Calculated properties

We ran r2SCAN+rVV10 on Ca-doped antipolar orthorhombic Pbca ZrO2 with 6.25% Ca on the cation sites and 3.12% charge-compensating O vacancies on the O sites (clamped to the polar phase's (111) plane at -2% biaxial strain, in its own lowest orientation, one quasi-random Zr30Ca2O62 cell) and found that its effective coordination number of Ca is 6.2, its mean bond length of Ca is 2.321 Å, its effective coordination number of Zr is 6.6, its mean bond length of Zr is 2.128 Å, its effective coordination number of O is 3.4 and its mean bond length of O is 2.132 Å.